Simulation summary

[GGA-PBEsol] SrCu3 (R-3m), Au substituting for Cu (site 1 of 2), 1 in 24: density of states within about 0.4 eV of the Fermi energy = 0.401 states/eV per atom
[HSE12s] Ga4NiRu2La (#166), (10-10) surface, 4.8 Å thick film: density of states within about 0.2 eV of the Fermi energy = 0.524 states/eV per atom
[HSE] Bi2GaZr3Hf3 (#189), (10-10) surface, 19.7 Å thick film: work function φ = 3.56 eV
[GGA-PBEsol] ZrUS2Se2 (Pmn21): mean Zr–neighbor distance (9 nearest neighbors) = 2.794 angstrom
[HISS] A15 tungsten, La_W defect (12-fold site), 6.25% La doping: density of states within about 0.4 eV of the Fermi energy = 0.515 states/eV per atom
[GGA-PBEsol] Ir6Zr2B (#225): density of states within about 0.2 eV of the Fermi energy = 0.384 states/eV per atom
[HSE12s] Al5Ni4Ta (#123), (110) surface, 4.0 Å thick film: calculated electronic band gap = 0.00 eV
[GGA-PBEsol] IrZn8, (100) film, about 8 Å thick ({110} on the underlying cubic axes): lattice parameter a = 3.719 angstrom, b = 8.134 angstrom, average nearest-neighbor distance = 2.594 angstrom, geometric thickness (center to center of the outermost atoms) = 6.828 angstrom
[HSE] Ta8V (I4/mmm): density of states within about 0.2 eV of the Fermi energy = 1.146 states/eV per atom
[GGA-PBEsol] IrV7 (#139), Ir_V^{0} defect (site 1 of 3), supercell of 32 atoms, under vanadium-rich conditions: energy of formation = 1.23 eV
[GGA-PBEsol] PdCo2Y4 (#12): density of states within about 0.4 eV of the Fermi energy = 0.627 states/eV per atom
[PET-OMAD-S (machine-learned potential)] Ga2Zn5La (#71), Ge_Ga defect, 1 out of 8: energy of substitution = 0.13 eV